Calculated properties

| crystal | symmetry | theory | r2SCAN gap with the coupling [eV] |
|---|---|---|---|
| TlPd3O4 | Fm-3m | r2SCAN with spin–orbit coupling | 1.20 |